DFT results

Formula  Symmetry  Method  Density of electronic states g(E) within roughly 0.4 eV on either side of the Fermi level [states/eV per atom]
CuAgHfP2  Cm  vdW-DF3-opt2  0.147